DFT results

crystal & space group & system & method & energy relative to the unstrained cell [meV/atom] & uniaxial stress, positive in tension [GPa] \\
\hline
tetragonal WO₃ & P4/ncc & uniaxial [110] strain of +1.5% & r2SCAN & 2.426 & 3.749 \\